DFT results

## monoclinic HfO2, barium substitutional on hafnium paired with a vacant oxygen site, most stable configuration of each charge state
DD-r2SCAN results
remark: not checked against measurements
lowest principal value of the elastic dipole (positive if it expands the crystal) (charge -2, Fermi level at the valence band top): 9.8 eV
middle principal value of the elastic dipole (positive if it expands the crystal) (charge -2, Fermi level at the valence band top): 21.2 eV
highest principal value of the elastic dipole (positive if it expands the crystal) (charge -2, Fermi level at the valence band top): 30.6 eV

## 4H-SiC, oxygen substitutional on carbon paired with a sulfur substitutional on carbon, most stable configuration of each charge state
DD-r2SCAN results
remark: not checked against measurements
lowest principal value of the elastic dipole (positive if it expands the crystal) (charge +1, Fermi level at the valence band top): 7.3 eV
middle principal value of the elastic dipole (positive if it expands the crystal) (charge +1, Fermi level at the valence band top): 11.7 eV
highest principal value of the elastic dipole (positive if it expands the crystal) (charge +1, Fermi level at the valence band top): 31.8 eV

## wurtzite GaN (P6_3mc), tin substitutional on gallium paired with a fluorine interstitial, most stable configuration of each charge state
DD-r2SCAN results
remark: not checked against measurements
lowest principal value of the elastic dipole (positive if it expands the crystal) (charge 0): 16.9 eV
middle principal value of the elastic dipole (positive if it expands the crystal) (charge 0): 17.6 eV
highest principal value of the elastic dipole (positive if it expands the crystal) (charge 0): 19.3 eV

## alpha-Al2O3, calcium substitutional on aluminum paired with a vacant oxygen site, most stable configuration of each charge state
HSE results
remark: not checked against measurements
lowest principal value of the elastic dipole (positive if it expands the crystal) (charge -1, Fermi level at the valence band top): 5.7 eV
middle principal value of the elastic dipole (positive if it expands the crystal) (charge -1, Fermi level at the valence band top): 20.6 eV
highest principal value of the elastic dipole (positive if it expands the crystal) (charge -1, Fermi level at the valence band top): 21.4 eV